Simulation summary

| Formula | Space group | Case | Functional | Remark | Result |
|---|---|---|---|---|---|
| CaAu5 | F-43m | - | PBEsol+SOC | - | superconducting gap 0.019 meV; London penetration depth 55 nm; coherence length 5500 nm; Sommerfeld coefficient with phonon enhancement 5.5 mJ/(K² mol of formula units); states of both spins at Fermi level 0.27 per eV per atom; plasma energy 4.3 eV |
| orthorhombic perovskite SmRhO$_3$ | - | - | r²SCAN | - | highest phonon frequency 638 cm-1; highest longitudinal phonon frequency at gamma 638 cm-1; mean phonon frequency 338 cm-1; Debye temperature of the mean phonon frequency 649 K; widest phonon gap 0 cm-1; zero point energy 62.9 meV/atom |
| beta1-K2ThF6 | - | at a temperature of 300 K | r²SCAN | - | median speed (heat carriers along the best direction) 2.3 km/s; median lifetime (heat carriers along the best direction) 2.2 ps |
| Bi$_3$(TeO$_6$)(BO$_3$) | #173 | - | r²SCAN | - | highest mode slope 6.5 cm-1/GPa; highest mode Gruneisen parameter 0.36; bulk modulus 70 GPa |
| Si7C | P-43m | at 600 K | r²SCAN | - | median free path (heat carriers) 97 nm; median speed (heat carriers) 4.7 km/s; median lifetime (heat carriers) 16 ps |
| Tl$_2$Mn(H$_2$P$_2$O$_7$)$_2$·2H$_2$O | #2 | - | r²SCAN+U | - | rms displacement at 298 K (O, a) 0.146 Å; rms displacement at 298 K (O, b) 0.167 Å; rms displacement at 298 K (O, c) 0.142 Å |
| Ba$_3$Fe$_3$TaSi$_2$O$_{14}$ | #150 | T = 300 K | r²SCAN+U | - | lattice thermal conductivity within one 100 nm grain (a) 1.3 W/(m K); lattice thermal conductivity within one 100 nm grain (b) 1.3 W/(m K); lattice thermal conductivity within one 100 nm grain (c) 2.1 W/(m K) |
| CaAgInF$_6$ | #102 | - | r²SCAN | signs depend on the cell's orientation | Pockels coefficient (r13) 0.51 pm/V; Pockels coefficient (r51) 0.50 pm/V; Pockels coefficient (r33) -0.35 pm/V |